First-principles data

Y2AlGaO6 in R-3
functional: BLYP
formation energy from the elements: -3.19 eV per atom